{"compound": "Ni1 Pt1 Si2", "space_group": "Pmc21, orthorhombic", "system": "(010) surface plane, 17.3 Å film", "method": "DFT-PBEsol", "surface energy [J/m²]": 2.33}
{"compound": "Hg2Zn4S5Se", "space_group": "Cm", "system": "neutral Hg vacancy (next to 3 S and 1 Se), 36-atom cell", "method": "revPBE", "calculated widest gap near the Fermi level [eV]": 0.835, "calculated gap between filled and empty levels [eV]": 0.000}
{"compound": "B1 AgCl", "system": "(001) surface plane, 16.8 Å film", "method": "DFT-PBE", "electron affinity [eV]": 4.54, "experiment": "AgCl (Fm-3m): electron affinity 3 eV"}
{"compound": "Mg1 O2 Zn1", "space_group": "P-6m2, hexagonal", "system": "(11-20) surface plane, 5.3 Å film", "method": "DFT-PBE", "electron affinity [eV]": 3.61}
{"compound": "ε-TaN", "space_group": "P-62m, hexagonal", "system": "V_Ta^× (6-fold site), 36-atom cell, N-rich", "method": "SevenNet-0 (machine-learned potential)", "formation energy [eV]": 0.49}
{"compound": "Co", "space_group": "Fm-3m", "system": "(111) surface, 8.1 Å film", "method": "DFT-PBE", "surface energy [J/m²]": 2.07, "experiment": "Co (Fm-3m): mean surface energy 1.95 J/m² (solid at melting point)"}
{"compound": "InGa2Sb3", "space_group": "Cm", "system": "(010) surface, 6.7 Å film", "method": "DFT-PBE", "remark": "doubtful: the gap is so narrow that the bands may be crossed or inverted", "calculated smallest direct gap [eV]": 0.854}
{"compound": "S3 Sb4 Se3", "space_group": "Cm, monoclinic", "method": "PBE+D3(BJ)", "mean distance from S to its 3 nearest neighbours [Å]": 2.737, "mean distance from Se to its 3 nearest neighbours [Å]": 2.837}